First-principles data

With LAK on r²SCAN geometries, we obtain for an O atom (bonded to 2 In and 2 Zn at 1.94 to 2.18 Å) in amorphous InGaZnO4 (cooled at 270 K/ps) (defect-free, quenched sample 6) (remark: such values missed their lab check; a learned potential made the glass) a quadrupole coupling C_Q of ¹⁷O of 2.41 MHz.